Simulation summary

compound & symmetry & case & method & remark & result \\
\hline
monoclinic HfO2 & P21/c & Ti on Hf's site next to interstitial F, charge -1, atom: F with 3 Hf at 2.18 to 2.35 Å and 6 O at 2.26 to 2.59 Å, part of the defect & HSE06 ΔSCF on r²SCAN geometries & such values missed their lab check, which had only other elements & F 1s binding energy minus that of fluorine substituting for oxygen in charge state +1 -2.10 eV \\
amorphous SiO2 with 4.1 OH per nm² & - & F atom (bonded to Si of the surface) of adsorbed atomic F, coverage 0.69 per nm² & r²SCAN ΔSCF on r²SCAN+rVV10 geometries & not checked against measurements; one small patch, and a learned potential made the glass; the surface is metastable, as it has a lower form; a bond of the surface opens & E$_B$(F 1s) − E$_B$(F 1s, F bonded to H in HF gas) -1.31 eV; initial-state contribution to the F 1s core-level shift relative to F bonded to H in gas-phase HF 0.82 eV; final-state term of ΔBE(F 1s) vs. gas-phase HF (reference F bonded to H) -2.13 eV \\
bare AlN(10-10) & - & F atom (bonded to Al of the surface; the higher in binding energy of 2 such) of reacted hexafluorobutadiene (split into 3 × F (on Al) and C4F3 (on Al and N)), coverage 1.08 per nm² & PBEsol ΔSCF on r²SCAN+rVV10 geometries & not checked against measurements; other products may be lower & F 1s CLS relative to the F atom bonded to C in gas-phase C$_4$F$_6$, d(F–C) 1.31 Å -5.48 eV \\